Computed values

compound  system  functional  remark  theoretical first moment of the majority-spin Mn d-derived in-gap band, measured from the VBM [eV]  theoretical low-energy edge of the majority-spin manganese d level in the forbidden gap, referenced to the valence band top [eV]  theoretical majority-spin Mn d gap-level top, E − E_VBM [eV]  filling of the majority-spin Mn d level in the gap [%]  Mn character of the majority spin in-gap Mn d level [%]
Si (Fd-3m) with Mn on 3.12% of the Si sites (1.5×10²¹ cm⁻³)  periodic array of neutral dopants, at the undoped r2SCAN lattice, no spin-orbit coupling  LAK on r2SCAN geometries  not checked against measurements; its carriers are neither clearly free nor bound; the valence band edge is ill-defined  0.37  0.14  0.89  52  35